| Compound | Case | Functional | Remark | γ_surf [J m⁻²] |
|---|---|---|---|---|
| (0001) surface of wurtzite (P63mc) GaN | with water at a chemical potential of -1.0 eV from a free molecule's energy at 0 K, lowest termination found, mean of both sides, with OH⁻ added on the polarization's positive face and H⁺ added on its negative one | r2SCAN+rVV10 | this method missed its lab check | 1.01 |
| (100) surface of polar orthorhombic (Pmn21) HfO2 | Δμ_w = -1.0 eV relative to an isolated H2O molecule at 0 K, most stable of the terminations sampled | r2SCAN+rVV10 | this method missed its lab check | 1.19 |